Computed values

B4NAsSb2 (P3m1) by PET-OMat-S (machine-learned potential) (remark: without LO-TO splitting) → highest optical phonon frequency at Γ 858 cm^-1
ordered MnGa0.5Al0.5 (P4/mmm) by HSE03 → net spin moment 1.7 μB per atom